Calculated properties

gaseous SnH2Me, name: dihydrido(methyl)tin / ωB97M-V//ωB97X-D3(BJ) / energy change of the cation on relaxation from the neutral geometry: -0.84 eV / energy change on structural relaxation of the anion after vertical electron attachment: -0.55 eV
gaseous LaOBr, name: bromooxolanthanum / ωB97M-V//ωB97X-D3(BJ) / energy change of the cation on relaxation from the neutral geometry: -0.17 eV / energy change on structural relaxation of the anion after vertical electron attachment: -0.01 eV
gaseous Ti(NEt2), name: (diethylamido)titanium / ωB97M-V//ωB97X-D3(BJ) (remark: a ground state's spin is unsure; not a one-electron transition, so may not be a spectrum's first strong band) / E(cation//rearranged cation) − E(cation//neutral): -0.19 eV
gaseous HfCp(OH)3, name: (cyclopentadienyl)trihydroxohafnium / ωB97M-V//ωB97X-D3(BJ) / energy change of the cation on relaxation from the neutral geometry: -0.77 eV
gaseous SnCl2(NMe3), name: dichloro(trimethylamine)tin / ωB97M-V//ωB97X-D3(BJ) / energy change of the cation on relaxation from the neutral geometry: -0.48 eV
gaseous GeCp(OH), name: (cyclopentadienyl)(hydroxo)germanium / ωB97M-V//ωB97X-D3(BJ) / E(cation//rearranged cation) − E(cation//neutral): -0.53 eV
gaseous MoCl4(NEt2), name: tetrachloro(diethylamido)molybdenum / ωB97M-V//ωB97X-D3(BJ) (remark: the ion is at best metastable) / energy change of the cation on relaxation from the neutral geometry: -0.11 eV
gaseous SiMe, name: methylsilicon / ωB97M-V//ωB97X-D3(BJ) / energy change of the cation on relaxation from the neutral geometry: -0.09 eV / energy change on structural relaxation of the anion after vertical electron attachment: -0.08 eV
gaseous Ta(O)Me3, name: trimethyloxotantalum / ωB97M-V//ωB97X-D3(BJ) / energy change of the cation on relaxation from the neutral geometry: -0.69 eV
gaseous NiOCl, name: chlorooxonickel / ωB97M-V//ωB97X-D3(BJ) (remark: spin-contaminated; lacks the spin-orbit correction) / E(cation//rearranged cation) − E(cation//neutral): -0.91 eV
gaseous WCl5(AsH3), name: (arsine)pentachlorotungsten / ωB97M-V//ωB97X-D3(BJ) / energy change of the cation on relaxation from the neutral geometry: -0.24 eV / energy change on structural relaxation of the anion after vertical electron attachment: -0.32 eV
gaseous Sb2, name: diantimony / ωB97M-V//ωB97X-D3(BJ) / energy change of the cation on relaxation from the neutral geometry: -0.14 eV / energy change on structural relaxation of the anion after vertical electron attachment: -0.13 eV
gaseous SiI(OMe), name: iodo(methoxo)silicon / ωB97M-V//ωB97X-D3(BJ) / energy change of the cation on relaxation from the neutral geometry: -0.34 eV / energy change on structural relaxation of the anion after vertical electron attachment: -0.38 eV
gaseous CrOCl, name: chlorooxochromium / ωB97M-V//ωB97X-D3(BJ) (remark: a ground state's spin is unsure; spin-contaminated) / energy change of the cation on relaxation from the neutral geometry: -0.25 eV
gaseous SiBr2, name: dibromosilylene / ωB97M-V//ωB97X-D3(BJ) / energy change of the cation on relaxation from the neutral geometry: -0.42 eV / energy change on structural relaxation of the anion after vertical electron attachment: -0.26 eV
gaseous CH3CCl3, name: 1,1,1-trichloroethane / ωB97M-V//ωB97X-D3(BJ) / cation total energy change from the neutral's equilibrium geometry to its own (a weakly bound complex of fragments): -0.47 eV
gaseous NiCl2(OH2), name: aquadichloronickel / ωB97M-V//ωB97X-D3(BJ) (remark: spin-contaminated) / energy change of the cation on relaxation from the neutral geometry: -0.48 eV
gaseous CF2Br, name: bromodifluoromethyl radical / ωB97M-V//ωB97X-D3(BJ) / energy change of the cation on relaxation from the neutral geometry: -1.42 eV / energy change on structural relaxation of the anion after vertical electron attachment: -1.48 eV
gaseous AlCp, name: (cyclopentadienyl)aluminium / ωB97M-V//ωB97X-D3(BJ) / energy change of the cation on relaxation from the neutral geometry: -0.40 eV
gaseous RuHCl, name: chlorohydridoruthenium / ωB97M-V//ωB97X-D3(BJ) (remark: a ground state's spin is unsure) / energy change of the cation on relaxation from the neutral geometry: -1.54 eV / energy change on structural relaxation of the anion after vertical electron attachment: -0.12 eV
gaseous Ta(iPr)F4, name: tetrafluoro(isopropyl)tantalum / ωB97M-V//ωB97X-D3(BJ) / energy change of the cation on relaxation from the neutral geometry: -1.41 eV / energy change on structural relaxation of the anion after vertical electron attachment: -0.59 eV
gaseous PdS, name: palladium monosulfide / ωB97M-V//ωB97X-D3(BJ) / energy change of the cation on relaxation from the neutral geometry: -0.01 eV / energy change on structural relaxation of the anion after vertical electron attachment: -0.03 eV
gaseous Sn(O2CH), name: (formato)tin / ωB97M-V//ωB97X-D3(BJ) / energy change of the cation on relaxation from the neutral geometry: -0.11 eV
gaseous BCl2(dmp), name: dichloro(3-dimethylaminopropyl)borane / ωB97M-V//ωB97X-D3(BJ) / energy change of the cation on relaxation from the neutral geometry: -0.86 eV
gaseous InF2Cl, name: chlorodifluoroindium / ωB97M-V//ωB97X-D3(BJ) / energy change of the cation on relaxation from the neutral geometry: -0.80 eV / energy change on structural relaxation of the anion after vertical electron attachment: -1.19 eV
gaseous YH, name: yttrium monohydride / ωB97M-V//ωB97X-D3(BJ) / energy change of the cation on relaxation from the neutral geometry: -0.02 eV / energy change on structural relaxation of the anion after vertical electron attachment: -0.11 eV
gaseous TiCp(OH), name: (cyclopentadienyl)(hydroxo)titanium / ωB97M-V//ωB97X-D3(BJ) / energy change of the cation on relaxation from the neutral geometry: -0.12 eV
gaseous Rh(allyl)(CO)2, name: (allyl)dicarbonylrhodium / ωB97M-V//ωB97X-D3(BJ) / energy change of the cation on relaxation from the neutral geometry: -0.28 eV
gaseous SiHEt, name: ethylhydridosilicon / ωB97M-V//ωB97X-D3(BJ) / energy change of the cation on relaxation from the neutral geometry: -0.41 eV
gaseous Te(NHMe)2, name: bis(methylamido)tellurium / ωB97M-V//ωB97X-D3(BJ) / energy change of the cation on relaxation from the neutral geometry: -0.68 eV
gaseous SeI, name: selenium monoiodide / ωB97M-V//ωB97X-D3(BJ) / energy change of the cation on relaxation from the neutral geometry: -0.05 eV / energy change on structural relaxation of the anion after vertical electron attachment: -0.09 eV
gaseous Ir(Me-amd)(cod), name: (1,5-cyclooctadiene)(N,N'-dimethylacetamidinato)iridium / ωB97M-V//ωB97X-D3(BJ) / energy change of the cation on relaxation from the neutral geometry: -0.30 eV